Calculated properties

amorphous InGaZnO4 of low density (4.75 g/cm³), O atom (bonded to 2 In and 1 Ga at 1.86 to 2.13 Å), defect-free, quenched sample 8 by r2SCAN with semicore states (remark: such values missed their lab check; a learned potential made the glass) => quadrupole coupling C_Q of ¹⁷O 4.84 MHz